Simulation summary

- grain-boundary diffusion of N in the Σ9 (114)[11̄0] symmetric tilt boundary of bcc W: DFT-PBEsol (remark: the same calculation in r2SCAN missed its lab check) E_segr vs the solute in its ground-state site in bulk W (<0 = bound) -2.53 eV